compound & system & functional & remark & result \\
\hline
cyclic fragment cyclo[CH$_2$CH$_2$CHCHCH] adsorbed on Si-terminated MoSi$_2$(112) in its tetragonal form & - & optB88-vdW//rev-vdW-DF2 & the same calculation in rev-vdW-DF2 missed its lab check; the surface itself rearranges & formation energy relative to CH$_4$(g) and H$_2$(g) 3.84 eV \\
SiMe4 adsorbed on a free monolayer of MoS2 & intact molecule, surface coverage 0.72 nm^-2 & RPBE-D3//r2SCAN+rVV10 & not checked against measurements & adsorption energy (negative if bound) -0.42 eV \\
bare α-Al$_2$O$_3$ (0001) substrate & Si atom (bonded to 4 O) of intact adsorbed Si(OEt)4, coverage = 0.73/nm2 & r2SCAN on r2SCAN+rVV10 geometries & - & Bader charge on Si in the ground state 3.20 e; Bader charge of Si with the core hole (hole charge included) 3.41 e; Bader electron gain ΔN of the adsorbate in response to core ionization (overestimates the transferred charge) 0.09 \\
the reaction Ru(Me-amd)2* + H* → Ru(Me-amd)* + HMe-amd* on Ru(0001) & HMe-amd: N,N'-dimethylacetamidine, Me-amd: N,N'-dimethylacetamidinate & rev-vdW-DF2 & this method puts whole depositions too far uphill & ΔE$_r$ (each adsorbed species calculated separately) 0.49 eV \\
bilayer SnSe$_2$ in antiparallel alignment as it slides from the AbC AcB to the AbC BaC configuration & biaxially strained by +4%, stacking written from the bottom layer up, anion sites capitalized & rev-vdW-DF2 & not checked against measurements; sensitive to the choice of valence shells & interlayer binding energy 20.03 meV Å⁻²; E$_{barrier}$ for interlayer sliding 38.10 meV per unit cell; interlayer slip barrier per unit interface area 2.761 meV Å⁻²; peak interlayer shear stress τ$_{max}$ 612 MPa \\
perovskite CaTiO3 & (001) film at -1% biaxial strain, space group P21/m, pseudocubic axes a ≤ b, single domain at 0 K and fixed strain & DFT (LDA) & the same calculation in r2SCAN+rVV10 missed its lab check; a very soft mode makes the permittivity uncertain normal to the film; functionals disagree over twofold along one direction; functionals disagree on whether it's polar; r2SCAN+rVV10 overestimates undoped CaTiO3's permittivity & average static dielectric constant 269; total (electronic + ionic) out-of-plane dielectric constant 610; static relative permittivity along the a axis 95.6; b-axis static k value 102; static permittivity parallel to the c axis 610 \\
zinc blende GaN with In on 8.33% of the cation sites & stress-free, one quasi-random Ga44In4N48 cell & DFT-r2SCAN & not checked against measurements & unit-cell parameter a 4.540 angstrom \\
dried amorphous SiO2, with strained, exposed Si and 1.4 free OH per nm² & C atom (bonded to 2 C and S) of intact adsorbed PhSH, coverage 0.69 per nm² & r2SCAN on r2SCAN+rVV10 geometries & one small patch, and a learned potential made the glass; the surface is metastable, as it has a lower form & Bader charge on C in the ground state -0.23 e; Bader charge of C with the core hole (hole charge included) -1.23 e; Bader electron gain ΔN of the adsorbate in response to core ionization (overestimates the transferred charge) 0.12 \\
Ta_1 on clean AlN(10$\bar{1}$0) & - & HSE06+D3(BJ)//r2SCAN+rVV10 & the same calculation in r2SCAN+rVV10 missed its lab check on metal adatoms & atomic adsorption energy with respect to the isolated atom (negative means binding) -4.633 eV \\
gas-phase silylation reaction Ga(CH$_3$)$_3$ + SiH$_4$ → Ga(SiH$_3$)(CH$_3$)$_2$ + CH$_4$ & - & PW6B95-D3(BJ)//ωB97X-D3(BJ) & not checked against measurements & Δ$_r$H(298 K) -30.1 kJ mol⁻¹ \\
organosilicate glass (SiCOH) with one methyl group to three Si (modelled as Si30C10O55H30) & one Ne atom, at one cell's bottleneck, centred 2.1 Å from the nearest atom of the undisturbed glass, closest contact Ne to H 2.25 Å & r2SCAN+rVV10 & the glass is a bond-switching model & diffusion jump length λ 6.6 angstrom; largest net host-atom displacement for the hop across the barrier 0.1 angstrom; E$_m$ of that single hop from its higher-energy site (coarser settings) 0.24 eV; single-hop migration barrier from the deeper site (coarser settings) 0.25 eV \\
diamond cubic Si & substitutional germanium next to a hydrogen interstitial, total magnetic moment 1 μB for q = 0 and 0 μB for q = -1, metastable configuration at q = 0 & HISS & one charge is never the lowest (negative U); such barriers missed their lab check, and real ones can be far lower & classical electron-capture energy barrier from the crossing of the configuration-coordinate curves, initial charge 0 0.80 eV; electron capture barrier from Marcus theory (initial charge state 0) 0.65 eV; hole capture barrier from Marcus theory (initial charge state -1) 0.34 eV \\